Task: estimate the G₀W₀@HSE06 result for tetragonal LiCuIn2Te4 (I-4, no. 82) (start: HSE06).
Answer: minimum direct G0W0 band gap (HSE06 starting point) 1.96 eV and difference between the lowest direct and fundamental band gaps (E_dir − E_g) from G₀W₀ on top of HSE06 0.00 eV

Q: What does r2SCAN+rVV10 give for orthorhombic SrZrTe3 (Pnma, no. 62)?
A: The net magnetic moment μ is 0.00 μB per atom.

Q: What does r2SCAN give for tetragonal Hf4ZrN4 (I4/m, no. 87)?
A: The B_0 is 238 GPa.

Task: estimate the r2SCAN result for a hexagonal CeCo4B(20-21) slab (P6/mmm, no. 191).
Answer: surface energy γ 2.08 J m⁻²

Task: estimate the r2SCAN result for tetragonal CaMg4Sn2 (P42/mnm, no. 136).
Answer: B_0 44 GPa

Q: What does r2SCANh give for rhombohedral Ca8BiIn15O32 (R-3m, no. 166)?
A: The average volume per atom is 14.3 A^3/atom.

Task: estimate the r2SCAN+rVV10 result for Ti2AlN (P63/mmc) (face: (0 0 1)).
Answer: γ_(001) for the most stable termination 2.13 J m⁻² and WF of the (001) termination with the lowest surface energy 4.05 eV

Task: estimate the HSE06 result for monoclinic K2Bi8Se13 (C2/m, no. 12).
Answer: calculated lowest direct bandgap 1.47 eV and calculated E_g (with SOC) 0.69 eV
Experiment gives K2Bi8Se13 (β, P21/m) an optical gap of 0.59 eV (infrared absorption) and an optical gap of 0.54 eV (approximate value, optical).